Calculated properties

With HSE, we obtain for an O-vacancy defect near the Hf₀.₅Zr₀.₅O₂(100) (orthorhombic)/SiO₂ (amorphous) interface (0.7 Å into the amorphous SiO2 from interface 2, at a site bonded to 1 Hf + 1 Si, Fermi level at the VBM of orthorhombic Hf0.5Zr0.5O2, against O2 molecules) (remark: one site in one model; probably a metastable form; not checked against measurements) a formation energy (charge +1) of 1.31 eV.